{"formula": "Ru₂Al", "sg": "Cmcm", "xc": "r²SCAN", "Fermi-level DOS projected onto Ru 4d orbitals (per eV per Ru atom)": 0.98, "Fermi-level DOS projected onto Al 3p orbitals (per eV per Al atom)": 0.13}
{"formula": "SrCa₁₀Mg₂", "sg": "Fmmm", "xc": "r²SCAN", "shortest Ca–Ca distance [Å]": 3.50, "Ca–Mg nearest-neighbor distance [Å]": 3.50, "Sr–Ca nearest-neighbor distance [Å]": 4.36}
{"formula": "Ca₂LaNbO₆", "sg": "Pc", "xc": "r²SCAN", "K0 [GPa]": 139}
{"formula": "RbVO(PO₄)", "sg": "P2₁2₁2₁", "xc": "r2SCAN+U", "saturation magnetization [T]": 0.093}
{"formula": "C₂₂H₂₄O₆S₂", "sg": "P1̄", "xc": "r2SCAN+rVV10 shifted to the HSE06 gap", "photon energy hν at the 1 per micron onset of direct absorption [eV]": 4.49, "calculated optical absorption onset relative to Eg [eV]": 0.06, "photon energy hν at the 10 per micron onset of direct absorption [eV]": 4.98, "direct optical absorption coefficient α at λ = 589 nm [per μm]": 0.00, "ideal PCE at 0.5 μm absorber thickness (direct transitions only) [%]": 0.0}
{"formula": "Er5(BO3)2F9", "sg": "C2/c", "xc": "r²SCAN", "K0 [GPa]": 137}
{"formula": "ScPtGe", "sg": "P-62m", "xc": "r²SCAN", "volume [A^3/atom]": 17.3}
{"formula": "LiSmP4O12", "sg": "C2/c", "xc": "r²SCAN", "remark": "4f levels left out", "calculated electronic band gap [eV]": 6.94}